Formula; Symmetry; Case; Method; Longest Si–X distance (X = first-shell neighbor) [angstrom]; Average lateral strain [%]
Ni₈Ge₃Si₅; Cm, No. 8; -0.8% uniaxial deformation along [010]; PBEsol; 2.734; 0.326